Calculated properties

With r2SCAN meta-GGA, we obtain for boron antimonide (space group No. 136) a reciprocal of the direction-averaged inverse hole effective mass of 0.261 m0.

With vdW-DF-C09, we obtain for GaAl4Sb5 (space group I-4m2) a reciprocal of the direction-averaged inverse hole effective mass of 0.150 m0.